{"formula": "MnTaO3", "sg": "R-3, No. 148", "xc": "r²SCAN", "formation energy from the elements [eV atom⁻¹]": -2.41}